Computed values

- ordered Hf₀.₅Zr₀.₅O₂ [Pc, #7], oxygen-tungsten pair (Oᵢ–W_Hf), polar orthorhombic phase, Hf and Zr in alternate (001) planes, charge -1, spin 1/2, about C1 symmetry, nucleus: Zr with 7 O at 2.05 to 2.28 Å, 3.48 Å from the atom with the most spin: hybrid DFT (HSE06) (remark: hardly checked against measurements for such a metal; the isotropic part is numerically unsure by about 3 MHz; the isotropic part lacks core polarization) isotropic component of the ⁹¹Zr hyperfine tensor -12.7 MHz
- monoclinic zirconium oxide [P2₁/c, #14], zirconium-site lanthanum, charge +2, spin 3/2, about C1 symmetry, nucleus: Zr with 7 O at 2.03 to 2.33 Å, 9.43 Å from the atom with the most spin: r²SCAN on HSE06 geometries (remark: a lower, rearranged state exists; the isotropic part is numerically unsure by about 3 MHz; the isotropic part lacks core polarization; in a test radical the isotropic part was over 25% off the all-electron value) isotropic component of the ⁹¹Zr hyperfine tensor -2.23 MHz
- m-hafnium dioxide, zirconium-zirconium pair (Zr_Hf–Zr_Hf), charge -1, spin 1/2, about C1 symmetry, nucleus: Zr with 7 O at 2.09 to 2.30 Å, part of the defect and with the most spin: r²SCAN on HSE06 geometries (remark: hardly checked against measurements for such a metal; much of the isotropic part may be the PAW potential's error; the isotropic part is numerically unsure by about 3 MHz; the orbital term is left out, and may be large; the isotropic part lacks core polarization; in a test radical the isotropic part was over 25% off the all-electron value) isotropic component of the ⁹¹Zr hyperfine tensor 49.8 MHz